Compound & Space group & Case & Functional & Remark & Effective mass of electrons [m_e] \\
\hline
Cd$_4$Se$_3$Te & Cm & - & LAK & - & 0.12 \\
B4As3P & P63mc & - & r²SCAN+D4 & - & 0.31 \\
HfZrSn2S8 & C2/m & - & r2SCAN & - & 0.25 \\
Sc$_5$As$_3$Se$_3$ & Pmm2 & - & rMS-RPBEl & - & 1.47 \\
BaSbSe$_2$F & P2$_1$/c & sheet, layer count 1 & HSE06+D3 & - & 0.27 \\
Ca$_2$ZnO$_3$ & Cmc2$_1$ & - & EV93 & - & 0.46 \\
Cd4MgZn3O8 & P1 & - & r2SCAN & - & 0.14 \\
BaPbCr$_2$O$_8$ & I-4 & - & r2SCAN & - & 1.93 \\
Na$_3$CrSiCO$_7$ & P2$_1$/m & - & HISS & - & 2.25 \\
LiAg$_3$Cl$_4$ & I-42m & - & GFN1-xTB (tight binding) & - & 1.07 \\
HfZrS$_2$Se$_2$ & C2/m & sheet, layer count 1 & optB88-vdW & - & 0.46 \\
MgAl$_2$Se$_4$ & I-42m & - & PBEsol & - & 0.18 \\
AlGaSb2O8 & Cm & - & PBEsol & - & 0.28 \\
KLi$_7$O$_4$ & P-43m & - & r2SCAN & - & 0.61 \\
InAlPSb & Cm & - & PBEsol & - & 0.13 \\
SnPb$_5$SeTe$_3$S$_2$ & Pm & - & r2SCAN & - & 0.53 \\
LiZrPtGa & F-43m & - & BEEF-vdW & - & 1.75 \\
Sn$_3$GeSSe$_7$ & Cm & sheet, layer count 1 & rVV10 & doubtful & 0.37 \\
NiO$_2$ & P6$_3$mc & sheet, 4 layers thick & rVV10 & - & 0.82 \\
NaAcPb2Se3S & Imm2 & - & TASK & - & 0.31 \\
Al$_5$P$_2$Sb$_3$ & I-4m2 & - & mBEEF & - & 0.26 \\
CaGa$_2$As$_2$O$_7$ & R32 & - & LMBJ & - & 1.71 \\
Cs$_3$Na$_3$As$_2$ & R-3m & - & r2SCAN & - & 0.18 \\
Pb$_2$CdO$_2$Cl$_2$ & C2/m & sheet, layer count 1 & rev-vdW-DF2 & - & 0.90 \\
Cs$_2$In$_2$As$_2$O & C2/m & - & LDA & - & 0.14 \\
SnGeSe$_3$ & P2$_1$/c & sheet, layer count 1 & HISS & - & 0.66 \\
In$_5$AsP$_3$Sb & P1 & - & r2SCAN & - & 0.04 \\
ZrSSe & P2/m & - & vdW-DF & - & 0.48 \\
LaYTaNbO$_8$ & C2 & - & r2SCAN & - & 3.14 \\
Bi2OS2 & C2/m & - & HISS+SOC & - & 0.41 \\
Sn$_2$Pt$_2$SSe$_7$ & Cm & sheet, layer count 1 & HSE03 & - & 0.46 \\
CuAg$_3$Cd$_2$Ge$_2$S$_4$Se$_4$ & C2 & - & TASK & - & 0.17 \\